Simulation summary

- Sc8MnCu2 (C2/m, No. 12): MACE-MPA-0 (machine-learned potential) volume 20.4 Å³/atom